First-principles data

AgMoO2(AsO4) in P212121 by r²SCAN => mass density 5.05 g/cm^3, energy relative to competing phases 0 meV atom⁻¹, E_coh 4.62 eV/atom
Cr4GeS8 in F-43m by r²SCAN, quasi-harmonic to first order => average linear CTE at room temperature (r2SCAN) 9.7 ppm/K, mean linear CTE (300–1000 K, r2SCAN) 10.6 ppm/K, thermodynamic Gruneisen parameter γth at room temperature from the r2SCAN meta-GGA 0.917, r2SCAN thermal pressure coefficient at room temperature 1.79 MPa/K
Mg2HgTe3 in Cc by HSE06 => volume per atom 34.3 Å³/atom
(1 0 0) Nd3Rh7Sb4 surface in C2/m by r²SCAN => E_surf 1.06 J m-2
(11-20) hexagonal Mn3Sn surface by r²SCAN => E_surf 1.23 J m-2
(1 1 -1) GaGeO3 surface in C2/c by r²SCAN => ionization energy 5.67 eV
SrPtSn3 in I4mm by G0W0 from r²SCAN => G0W0 quasiparticle lifetime of electrons 2 eV above the Fermi level 14.9 fs, G0W0 electron inelastic scattering length at 2 eV 8.7 nm, G0W0 electron inelastic scattering length at 5 eV 1.4 nm, G0W0 quasiparticle lifetime of holes 2 eV below the Fermi level 10.7 fs, G0W0 hole inelastic mean free path at 2 eV 6.3 nm
Ba3Ag3In in Cmcm by Meep, on r²SCAN => 193 nm extinction ratio as a wire-grid polarizer 4.8 dB, WGP transmission T (λ = 193 nm) 18 %
FeV2O6 in C2/c by r²SCAN+U => mass density 3.43 g/cm^3, energy relative to competing phases 15 meV atom⁻¹
Ca3La in P4/nmm by r²SCAN (remark: the magnetic order is undecided) => largest local moment 0.14 μB, saturation magnetization 0.01 T, absolute spin polarisation at the Fermi level 7 %, lowest energy among non-FM spin configurations, referenced to FM 4 meV per magnetic atom
(1 1 0) Zn2Sn2AsP3 surface in C2 by r²SCAN (remark: may be polar) => E_surf 0.89 J m-2
magnesium pyrosulfate in P-1 by r²SCAN => mass density 2.46 g/cm^3, energy relative to competing phases -72 meV atom⁻¹, E_coh 4.54 eV/atom